Compound & Symmetry & Method & Result \\
\hline
Y2ZnPdO6 & P21/c & r²SCAN & nearest neighbours (Pd–O) 2.00 Å; nearest neighbours (Zn–O) 2.04 Å; nearest neighbours (Y–O) 2.24 Å \\
CsMgSbTe₃ & P2₁/m & r2SCAN+rVV10 & nearest neighbours (Mg–Te) 2.79 Å; nearest neighbours (Sb–Te) 2.85 Å; nearest neighbours (Cs–Te) 3.84 Å \\
La₄NiFe₃O₁₂ & P1̄ & r2SCAN+U & nearest neighbours (Fe–O) 1.95 Å; nearest neighbours (Ni–O) 2.00 Å; nearest neighbours (La–O) 2.40 Å \\
Tl₃Er₃US₈ & R3̄m & r2SCAN+rVV10 & nearest neighbours (Er–S) 2.71 Å; nearest neighbours (U–S) 2.71 Å; nearest neighbours (Tl–S) 3.22 Å \\
La₂CuS₄ & P2₁/m & r²SCAN & nearest neighbours (Cu–S) 2.24 Å; nearest neighbours (La–S) 2.86 Å \\
TbB₂C₂ & P4/mbm & r²SCAN & nearest neighbours (B–C) 1.52 Å; nearest neighbours (Tb–C) 2.69 Å \\
BaCaCoF₆ & P3̄1c & r2SCAN+U & nearest neighbours (Co–F) 2.05 Å; nearest neighbours (Ca–F) 2.24 Å; nearest neighbours (Ba–F) 2.61 Å \\
C12H23BrO3 & P-1 & r2SCAN+rVV10 & nearest neighbours (H–O) 0.98 Å; nearest neighbours (C–H) 1.09 Å; nearest neighbours (C–O) 1.42 Å; nearest neighbours (C–Br) 1.99 Å \\